Within HSE06@PBE, a (1 0 1) slab of TlSe-type thallium indium selenide (5.2 Å thick layer) is found to have a conduction band minimum below the vacuum level of 3.02 eV.
A neutral missing hafnium atom (V_{Hf}) in ZrHfCN [R3m] (28 atoms/cell) was studied in PBE, where its density of electronic states g(E) within roughly 0.4 eV on either side of the Fermi level equals 0.168 states/eV per atom.